{"compound": "Mg2In8Bi", "space_group": "P4/mmm, no. 123", "method": "DFT-r2SCAN", "imaginary part of the interband dielectric function at 3 eV": 6.1, "imaginary part of the interband dielectric function at 5 eV": 1.5}
{"compound": "Mg8RuPt2", "space_group": "Immm", "system": "99Ru Mössbauer spectrum", "method": "DFT-r2SCAN", "ruthenium isomer shift referenced to metallic ruthenium [mm/s]": -0.43, "nuclear quadrupole coupling constant of ruthenium [mm/s]": -0.43, "V_zz(Ru) [×10²¹ V/m²]": -5.56, "Ru-site field-gradient asymmetry parameter": 0.31}
{"compound": "MgVRhIr", "space_group": "F-43m, no. 216", "method": "DFT-r2SCAN", "cell volume per atom [Å^3/atom]": 14.0}
{"compound": "C8H8N2", "space_group": "P212121, no. 19", "method": "r2SCAN+rVV10", "average Bader charge of C [e]": 0.10, "average Bader charge of H [e]": 0.11, "average Bader charge of N [e]": -0.83}
{"compound": "TlCr3Se5", "space_group": "C2/m", "method": "DFT-r2SCAN", "C46 [GPa]": -1.7}
{"compound": "HfMo2Ga2", "space_group": "P4/mbm, no. 127", "method": "DFT-r2SCAN", "color coordinate L*": 76, "a* value": -3, "color parameter b*": -1, "chroma C*": 3}
{"compound": "Y4InAl3", "space_group": "P4/mmm, no. 123", "method": "DFT-r2SCAN", "N(E_F) [per eV per atom]": 0.33}
{"compound": "Mg3TcH7", "space_group": "P63/mmc", "method": "DFT-HSE06", "calculated band gap E_g [eV]": 3.80}